{"compound": "Si(100)-(2×1), with one H on each dimer atom", "system": "reaction Mo(PhEt)2 → Mo(PhEt)* + PhEt (with further changes of bonds; Mo(PhEt)2 = bis(ethylbenzene)molybdenum), 1.18 nm² cell", "method": "HSE06-D3(BJ)//r2SCAN+rVV10", "remark": "r2SCAN+rVV10 missed its lab check on barriers; a lower path may exist; an electron probably moves on adsorption; crowded by its periodic images; from a constrained structure, not a true saddle", "activation energy from the adsorbed state [eV]": 2.34}